Formula, Symmetry, System, Functional, Remark, Result
"Si0.5Ge0.5(100)-(2×1), with one F on each dimer atom", -, "etch step (*Ge)SiF3 + *Ge-F → *Ge + *Ge + SiF4(g) (SiF4 leaving, with a neighbour's F; once the site has reacted with 2 F2), at a site where one Si atom starts bonded to F at 1.56, F at 1.59, F at 1.59, Ge at 2.36 Å, 1.22 nm² cell", HSE06-D3(BJ)//r2SCAN+rVV10 with a ωB97M-V cluster correction, r2SCAN+rVV10 missed its lab check on desorption; one random arrangement of the alloy, ΔE to the separated products -0.03 eV; energy change on desorption of the gaseous product 0.44 eV
a shorted capacitor of polar (Pca21) Hf0.5Zr0.5O2 (001) between W(110) electrodes, -, "8 cation planes thick, ordered alloy, bcc W strained to fit the film, abrupt single-domain model, polarization counted from cubic fluorite, with Ti in place of all the outermost cations at its top interface, polarized away from the top interface", RPBE on r2SCAN+rVV10 geometries, the same calculation in HSE06 missed its lab check, conduction-band offset from the electrode Fermi level (P away from the interface) 1.62 eV; electron Schottky barrier height with polarization pointing toward the interface 1.76 eV; EF − EV at the interface that the polarisation points away from 2.57 eV; hole barrier height for polarization directed toward the interface 2.43 eV
La_Al substitutional defect at the 180° DW on (10-10) in wz-AlN, -, "IDB*-type inversion domain wall (zigzag), defect in the 0 charge state, areal defect density 1/93 Å⁻²", HSE06 on r2SCAN+rVV10 geometries, not checked against measurements, unsigned energy difference of the defect between the two domains 0.000 eV
5-layer MoS2 with AbA BcB AbA CaC AcA stacking, -, "site letters run upward through the stack, cations lowercase and anions uppercase", optB86b-vdW, not checked against measurements, mean on-site electrostatic potential of layer 2 with respect to that of layer 1 (layers labeled from the bottom) -48.6 mV; mean on-site electrostatic potential of layer 3 with respect to that of layer 2 (layers labeled from the bottom) 57.8 mV; mean on-site electrostatic potential of layer 4 with respect to that of layer 3 (layers labeled from the bottom) 57.9 mV; mean on-site electrostatic potential of layer 5 with respect to that of layer 4 (layers labeled from the bottom) -7.9 mV
F_i in amorphous InGaZnO4 generated with a cooling rate of 3 K/ps, -, "fluoride site in the -1 state, F bound to 2 Ga (2.00, 2.05 Å), EF at the CB edge, ref. ½F2", HSE06 (relaxed in HSE06), a learned potential made the glass; not checked against measurements; one site in one model, "defect formation energy, q = -1 -2.88 eV"
HF adsorbed on the (131) surface of C54-phase TiSi2 with mixed Si/Ti termination (lattice parameters a < b < c), -, -, detailed balance with unit sticking on optB88-vdW//rev-vdW-DF2, the same calculation in rev-vdW-DF2 missed its lab check on binding energies, log10 k_des(200 °C) in s⁻¹ 6.2; log10 k_des(300 °C) in s⁻¹ 7.8; log10 k_des(400 °C) in s⁻¹ 8.8
elementary step SiBrCl2* + * → SiCl2* + Br* on Mo5Si3(110) with Si termination, -, -, rev-vdW-DF2, -, "r(Si···Br) of the scissile bond in the transition structure 2.40 Å; imaginary frequency of the transition state (magnitude, rigid slab) 3 cm⁻¹; net adsorbate charge at the transition state from Bader analysis -0.40 e; ZPE correction to the forward barrier -0.01 eV"
rutile GeO2, P42/mnm, "Hf on Ge's site, in its lowest form at each charge", HSE06 hybrid DFT, not checked against measurements, "V_rel (q = 0) 10.2 Å³; slope of the defect formation energy versus biaxial strain in the (001) plane (tensile positive) for charge state 0 -156 meV/%; dE_f/dε (uniaxial stress ∥ [100], tensile ε > 0, q = 0) -43 meV/%"